crystal; space group; theory; formation enthalpy [eV atom⁻¹]
Mg2AlNbO6; R3; DFT (r2SCAN); -3.05
K4As2O7I2; C2; DFT (r2SCAN); -1.54